First-principles data

1. rhombohedral Mg2Zn3Se2Te3 (R3m, No. 160): r²SCAN E_form -0.87 eV atom⁻¹
2. tetragonal Ta4Mo5 (I4/mmm, No. 139): PET-MAD-S 1.6 (machine-learned potential) E_form -0.10 eV atom⁻¹
3. Hf3Zr3S2Se10 (Cm): PET-OMAD-S+D3(BJ) (machine-learned potential) E_form -1.38 eV atom⁻¹
4. hexagonal ZrOsAs (P-62m, No. 189): PET-OMAD-S (machine-learned potential) E_form -0.68 eV atom⁻¹
5. orthorhombic ordered CdS0.6Te0.4 (Imm2, No. 44): r²SCAN+D3(BJ)-ATM E_form -0.70 eV atom⁻¹
6. tetragonal BaNiZnAs2 (I-4m2, No. 119): vdW-DF (remark: doubtful: it includes the strain energy of another functional's geometry) E_form -0.54 eV atom⁻¹
7. monoclinic MgBeCdSe3 (Cc, No. 9): SevenNet-l3i5 (machine-learned potential) E_form -0.88 eV atom⁻¹
8. Zr3NbGa2C2 (P3m1): PET-OMAD-S (machine-learned potential) E_form -0.76 eV atom⁻¹
9. rhombohedral Mg2CdZnTe4 (R3m, No. 160): PBEsol E_form -0.59 eV atom⁻¹
10. rhombohedral MgIn2SnO6 (R3, No. 146): PBEsol E_form -1.90 eV atom⁻¹
11. orthorhombic HfNbZr2Ti4As4 (Amm2, No. 38): OFR2 E_form -0.93 eV atom⁻¹
12. NaAlH4 (I41/a): HSE06 E_form -0.17 eV atom⁻¹ [measured: formation enthalpy -0.1995 eV/atom (298 K)]
13. monoclinic NbMo2Se6 (Cm, No. 8): rVV10 E_form -0.66 eV atom⁻¹
14. monoclinic Ca2Ni2Ga3 (C2/m, No. 12): MACE-MPA-0 (machine-learned potential) E_form -0.48 eV atom⁻¹
15. 1T-HfS2 (P-3m1): rev-vdW-DF2 E_form -1.73 eV atom⁻¹
16. monoclinic Y2AlGaO6 (P2_1/c, No. 14): HSE06 E_form -3.21 eV atom⁻¹
17. tetragonal ordered LaP0.2Sb0.8 (I4/mmm, No. 139): r²SCAN E_form -1.55 eV atom⁻¹
18. monoclinic Zr2Ti3RuN6 (C2/m, No. 12): vdW-DF-C09 (remark: doubtful: it includes the strain energy of another functional's geometry) E_form -1.78 eV atom⁻¹
19. tetragonal Zr2Ni2InSb (I-42d, No. 122): r²SCAN+rVV10 (remark: doubtful: it includes the strain energy of another functional's geometry) E_form -0.73 eV atom⁻¹
20. monoclinic Hf4ZrC2N3 (C2/m, No. 12): TM (remark: doubtful: it includes the strain energy of another functional's geometry) E_form -1.61 eV atom⁻¹
21. Ga8S8Te3Se (Pmm2): PET-OMat-S (machine-learned potential) E_form -0.59 eV atom⁻¹
22. orthorhombic Ir3Rh3Pt2Al8 (Fmm2, No. 42): AM05 (remark: doubtful: it includes the strain energy of another functional's geometry) E_form -0.96 eV atom⁻¹
23. Ga4NP3 (P3m1): PBEsol E_form -0.27 eV atom⁻¹
24. V7Ru (I4/mmm): AM05 (remark: doubtful: it includes the strain energy of another functional's geometry) E_form -0.18 eV atom⁻¹
25. monoclinic BaAs2P (C2/m, No. 12): SOGGA11 E_form -0.60 eV atom⁻¹
26. orthorhombic VSe (vanadium(II) selenide) (Pnma, No. 62): SCAN (remark: doubtful: it includes the strain energy of another functional's geometry) E_form -0.65 eV atom⁻¹
27. tetragonal Sc5SbTe4 (I4/m, No. 87): r²SCAN+rVV10 (remark: doubtful: it includes the strain energy of another functional's geometry) E_form -1.28 eV atom⁻¹
28. DyAl3 (Pm-3m): PBEsol E_form -0.46 eV atom⁻¹
29. orthorhombic Zr4V8W4C5N3 (Fmm2, No. 42): OFR2 (remark: doubtful: it includes the strain energy of another functional's geometry) E_form -0.57 eV atom⁻¹
30. orthorhombic Hf2S2TeSe (Imm2, No. 44): MS1 (remark: doubtful: it includes the strain energy of another functional's geometry) E_form -1.33 eV atom⁻¹
31. tetragonal Sc2NbSi2 (P4/mbm, No. 127): HSE06 (remark: doubtful: it includes the strain energy of another functional's geometry) E_form -0.75 eV atom⁻¹
32. monoclinic As4SeS3Br4 (Cm, No. 8): rVV10 E_form -0.46 eV atom⁻¹